DFT results

| Crystal | Space group | System | lab value | Theory | Remark | Result |
|---|---|---|---|---|---|---|
| ScCu3Ga2O6 | P-3m1, no. 164 | on the lattice of ScCu3In2O6 | - | GW (G0W0 from PBEsol) | - | calculated minimum vertical band gap 1.951 eV |
| ordered BeS0.5Te0.5 | I-42d, no. 122 | +2.4% biaxial strain in the (001) plane | - | PBEsol+D3(BJ)+SOC | - | calculated minimum vertical band gap 1.755 eV |
| Hf3TiO8 | C2/m | - | - | DD-RSH-CAM+SOC | - | calculated minimum vertical band gap 5.557 eV |
| AlBN2 | R3m, no. 160 | +1.6% uniaxial strain along [0001] | - | HSE06 | - | calculated minimum vertical band gap 5.351 eV |
| Li2Na2SeTe | P4mm, no. 99 | - | - | RS-DDH | - | calculated minimum vertical band gap 2.838 eV |
| Tl2ZrF6 | P-3m1, no. 164 | at 7.5 GPa | - | LDA | - | calculated minimum vertical band gap 4.665 eV |
| ScLiS2 | R-3m, no. 166 | - | - | LDA | - | calculated minimum vertical band gap 2.281 eV |
| CsNaCdS2 | I-4m2 | - | - | r2SCANh | - | calculated minimum vertical band gap 2.799 eV |
| InAl3As4 | I-42m | - | - | HSE06 | - | calculated minimum vertical band gap 2.175 eV |
| Sn3SiO8 | R-3 | - | - | PBEsol | - | calculated minimum vertical band gap 1.388 eV |
| Rb2KTeH | P4/mmm, no. 123 | - | - | HSE06 | - | calculated minimum vertical band gap 3.431 eV |
| CaPb2SnTe4 | P4/mmm | - | - | r2SCAN | - | calculated minimum vertical band gap 1.059 eV |
| Pb3Zn2SeTe4 | R3m, no. 160 | - | - | r2SCAN | - | calculated minimum vertical band gap 1.147 eV |
| BaSiP2O8 | C2/m, no. 12 | - | - | HSE06 | - | calculated minimum vertical band gap 7.462 eV |
| Li7O2I3 | I4/mmm, no. 139 | - | - | vdW-DF3-opt1 | - | calculated minimum vertical band gap 4.318 eV |
| ordered Mg0.6Zn0.4O | R-3m, no. 166 | +1.6% biaxial strain in the (0001) plane, other dimensions held | - | HSE06 | - | calculated minimum vertical band gap 4.487 eV |
| calcium orthostannate | Pbam, no. 55 | - | band gap = 5.05 eV | RS-DDH | - | calculated minimum vertical band gap 5.485 eV |
| Ga2AlP2As | P3m1, no. 156 | +1.2% biaxial strain in the (0001) plane | - | MS0 | - | calculated minimum vertical band gap 1.856 eV |
| BaMgPH | P6_3mc, no. 186 | -3% biaxial strain in the (0001) plane, other dimensions held | - | WC | - | calculated minimum vertical band gap 1.422 eV |
| α-bismuth trioxide | P2_1/c, no. 14 | +1.6% biaxial strain in the (001) plane | unstrained Bi2O3 (β, tetragonal, P-421c): band gap = 2.58 eV | PBEsol | - | calculated minimum vertical band gap 2.430 eV |
| CsScS2 | P6_3/mmc, no. 194 | -3% uniaxial strain along [1-100] | - | PBEsol | - | calculated minimum vertical band gap 2.244 eV |
| Cd2Hg3Te5 | R3m | -3% biaxial strain in the (0001) plane, other dimensions held | - | HSE06 | - | calculated minimum vertical band gap 0.533 eV |
| Cu2CdSnSeTe3 | Cm | +3% uniaxial strain along [010] | - | HISS | - | calculated minimum vertical band gap 1.017 eV; strain energy 4.870 meV atom⁻¹; σ (uniaxial, tension positive) 1.806 GPa |
| NaCl-type cadmium(II) sulfide | - | +1% uniaxial strain along [110], other dimensions held | unstrained CdS (P63mc): band gap = 2.4 eV (bulk) | PBEsol | doubtful: the gap is so narrow that the bands may be crossed or inverted | calculated minimum vertical band gap 1.677 eV |
| Rb2LiYCl6 | Fm-3m, no. 225 | - | - | DD-RSH-CAM | - | calculated minimum vertical band gap 8.471 eV |
| K2PdS2 | Immm, no. 71 | - | - | PBEsol+SOC | - | calculated minimum vertical band gap 1.483 eV |
| MgTiIrIn | F-43m, no. 216 | - | - | HSE06 | - | calculated minimum vertical band gap 1.653 eV |
| CdHgZn2Te4 | P3m1, no. 156 | - | - | r2SCAN | - | calculated minimum vertical band gap 0.704 eV |
| BeMg3Te4 | Cm, no. 8 | -0.5% uniaxial strain along [010] | - | r2SCAN | - | calculated minimum vertical band gap 2.862 eV |
| ordered W0.75Mo0.25Se2 | P-6m2, no. 187 | +1.2% biaxial strain in the (0001) plane | - | LDA | - | calculated minimum vertical band gap 1.122 eV |
| magnesium orthogermanate | Imma, no. 74 | on the lattice of Mg2ZrO4 | Mg2GeO4 (spinel, Fd-3m): optical gap = 5.1 eV (film, spectroscopic ellipsometry) | PBEsol | - | calculated minimum vertical band gap 2.304 eV |
| BeZn2Te3 | Cmc2_1, no. 36 | - | - | optB86b-vdW | - | calculated minimum vertical band gap 1.778 eV |